DFT results

crystal  space group  theory  remark  result
AlAu2Zr  P63/mmc  EAM (force field)  -  elastic constant C44 15.85 GPa; Poisson's ratio (Hill average) 0.431; longitudinal speed of sound in a polycrystal 3.297 km/s; transverse speed of sound in a polycrystal 1.144 km/s; elastic Debye temperature 142.1 K
BeMg3Te4  I-42m  MACE-MPA-0 (machine-learned potential)  -  elastic constant C44 22.78 GPa; Poisson's ratio (Hill average) 0.346; longitudinal speed of sound in a polycrystal 4.138 km/s; transverse speed of sound in a polycrystal 2.006 km/s; elastic Debye temperature 213.4 K
Ag2GeMgO4  I-4  PET-MAD-S 1.6 (machine-learned potential)  doubtful: the cell is unstable against strain in DFT  elastic constant C44 10.76 GPa; Poisson's ratio (Hill average) 0.428; longitudinal speed of sound in a polycrystal 4.617 km/s; transverse speed of sound in a polycrystal 1.636 km/s; elastic Debye temperature 230.9 K
BGeTa2  P63/mmc  PET-OMat-S (machine-learned potential)  -  elastic constant C44 162.2 GPa; Poisson's ratio (Hill average) 0.262; longitudinal speed of sound in a polycrystal 5.129 km/s; transverse speed of sound in a polycrystal 2.915 km/s; elastic Debye temperature 392.3 K
SnSi4C5  I-4  PET-OMAD-S (machine-learned potential)  -  elastic constant C44 185.2 GPa; Poisson's ratio (Hill average) 0.205; Vickers hardness (empirical estimate) 21.72 GPa; longitudinal speed of sound in a polycrystal 9.510 km/s; transverse speed of sound in a polycrystal 5.791 km/s; elastic Debye temperature 849.4 K
CuTi3  I4/mmm  EAM (force field)  doubtful: it relaxed to a cell whose proportions differ from the given one's by over 8%  elastic constant C44 61.25 GPa; Poisson's ratio (Hill average) 0.357
Zr3Ni  P4/mmm  EAM (force field)  -  elastic constant C44 65.38 GPa; Poisson's ratio (Hill average) 0.338; longitudinal speed of sound in a polycrystal 4.746 km/s; transverse speed of sound in a polycrystal 2.350 km/s; elastic Debye temperature 292.7 K
CdS2Se2Zn3  P3m1  PET-OMAD-S (machine-learned potential)  -  elastic constant C44 21.09 GPa; Poisson's ratio (Hill average) 0.327; longitudinal speed of sound in a polycrystal 4.428 km/s; transverse speed of sound in a polycrystal 2.245 km/s; elastic Debye temperature 266.8 K
Al2AsGa3P4  R3m  GFN1-xTB (tight binding)  -  elastic constant C44 32.66 GPa; Poisson's ratio (Hill average) 0.270; Vickers hardness (empirical estimate) 5.520 GPa; longitudinal speed of sound in a polycrystal 5.790 km/s; transverse speed of sound in a polycrystal 3.249 km/s; elastic Debye temperature 383.3 K
In5N4Sb  I-4  DFT-PBEsol  -  elastic constant C44 55.87 GPa; Poisson's ratio (Hill average) 0.334; Vickers hardness (empirical estimate) 5.798 GPa; longitudinal speed of sound in a polycrystal 4.734 km/s; transverse speed of sound in a polycrystal 2.362 km/s; elastic Debye temperature 300.3 K
Mg2RuGa3  R-3m  SevenNet-l3i5 (machine-learned potential)  -  elastic constant C44 37.87 GPa; Poisson's ratio (Hill average) 0.366; longitudinal speed of sound in a polycrystal 4.836 km/s; transverse speed of sound in a polycrystal 2.224 km/s; elastic Debye temperature 291.4 K
Ag5Zn  P-6m2  PET-MAD-S 1.6 (machine-learned potential)  -  elastic constant C44 26.39 GPa; Poisson's ratio (Hill average) 0.337; longitudinal speed of sound in a polycrystal 3.554 km/s; transverse speed of sound in a polycrystal 1.764 km/s; elastic Debye temperature 229.7 K